## diamond-cubic Ge (space group Fd-3m), Au on Ge's site, at the measured lattice, charge 0, spin 1/2, about Cs symmetry, nucleus: Ge with 4 Ge at 2.44 to 2.45 Å, 4.0 Å from the atom with the most spin, mean of 2 alike
HSE06 results
remark: sensitive to the k-mesh
Voronoi spin population of the atom: 0.017 electrons
s-orbital spin population in the atom's PAW sphere: 0.002 electrons
PAW-sphere p spin population of the atom: 0.009 electrons

## ZnO (space group P63mc) doped with 1.2×10²¹ cm⁻³ P (2.78% of the Zn sublattice), dopants neutral and periodically arranged, cell fixed at undoped r2SCAN, Wyckoff site symmetry m, no SOC
TASK on r²SCAN geometries results
remark: not checked against measurements; another form is close in energy, and other methods may prefer it
E$_{F}$ − E$_{C}$: 0.960 eV

## ZrHfO$_{4}$ (space group No. 2), Pt$_{\mathrm{Zr}}$, ordered phase of the alloy
DD-RSH-CAM results
lowest stable net charge: -4 e

## amorphous Ga-Zn mixed oxide with a molar Ga-to-Zn ratio of 1:2, Zn atom (bonded to 4 O at 1.90 to 2.13 Å), melt-quench model no. 7, without defects
LAK on r²SCAN geometries results
remark: such values missed their lab check; a learned potential made the glass
⁶⁷Zn C_Q: 26.2 MHz

## the reaction Ru(acac)3* → Ru(CH3C(O)CHC(CH2)O)(acac)2* + H* on Ru(0001) precovered with 23.9 B per nm², 1.59 nm² cell, acac: acetylacetonate
optB88-vdW//rev-vdW-DF2 results
remark: the same calculation in rev-vdW-DF2 missed its lab check on clean surfaces' barriers; the surface itself rearranges; the layer rearranges into a lower form than its reference; the search may have missed a lower arrangement of the layer
activation barrier relative to the adsorbed reactant: 1.24 eV
E$_{TS}$ relative to the gas-phase reactant: -0.74 eV
transition-state destabilization relative to the clean surface, both energies referenced to the gas (positive = less stable): 2.14 eV

## α-cristobalite SiO2(101) with 4.9 single silanols per nm², band of the Hf-O stretch of O bonded to B and Hf (one mode per cell) at the reacting site after the step B-O-H* + HfCl4 → B-O-HfCl3* + HCl (earlier: BCl3 binds at O-H and loses Cl as HCl, then H2O replaces the grafted group's Cl with OH, releasing HCl (twice)), 1.6 nm² cell
PBEsol results
remark: not checked against measurements; the product may have lower forms; less sure, as it couples to atoms that were held; rough, from few k-points
IR intensity per cell summed over both in-plane directions: 38 km/mol

## OH-terminated amorphous HfO$_{2}$ (6.7 OH nm⁻²), Cl atom (bonded to Si; accepting 2 H bonds from O) of intact adsorbed SiH3Cl, surface coverage 0.84 nm⁻²
r²SCAN on r²SCAN+rVV10 geometries results
remark: one small patch, and a learned potential made the glass; at best metastable, as a reacted form is lower
ground-state partial charge on Cl from Bader analysis: -0.77 e
final-state Bader charge of Cl, including the core-hole charge: 0.01 e
screening electrons gained by the adsorbate with the core hole (Bader count, which overstates charge transfer): 0.19

## amorphous multicomponent oxide with In, Ga and Zn cations in a mole ratio of 2:1:2, Ga atom (bonded to 5 O; 3.56 Å from the defect) at an O vacancy holding two H (charge 0; as two H on metals; the missing O was bonded to 2 In and 1 Zn; nearest metals Zn at 2.0 Å, In at 2.1 Å, Zn at 2.9 Å, In at 3.1 Å and Zn at 3.4 Å)
HSE06 on r²SCAN geometries results
remark: such values missed their lab check; a learned potential made the glass; includes a lasting rearrangement of the glass
⁷¹Ga NMR quadrupolar coupling parameter C_Q: -24.1 MHz